Sn6Ru4Y (space group I-42m) | r2SCAN meta-GGA | bulk modulus K 131 GPa
W8B2C7 (space group R-3m) | r2SCAN meta-GGA | bulk modulus K 391 GPa